## AlBN₂ (P4̄m2, #115), shear strain of +4.5% between the [001] and [100] directions
GGA-PBEsol results
mean electron effective mass: 0.41 electron masses

## NaCl-type strontium telluride, under biaxial strain of +1.2% in the (110) plane
GLLB-SC results
remark: doubtful
mean electron effective mass: 0.37 electron masses

## geikielite (magnesium titanate) (R3̄, #148), at the lattice parameters of MgGeO₃
GGA-PBEsol results
remark: doubtful
mean electron effective mass: 3.28 electron masses

## YScGaN3 (P3m1)
WC results
mean electron effective mass: 0.35 electron masses